Calculated properties

| Formula | Symmetry | Functional | Remark | Result |
|---|---|---|---|---|
| orthorhombic Nb3V3S8 | Pmm2, no. 25 | r2SCAN+rVV10 | - | formation energy -1.34 eV per atom |
| triclinic MnSn3 | P-1, no. 2 | DFT-r2SCAN | the magnetic order is undecided | magnetic moment 0.00 μB per atom |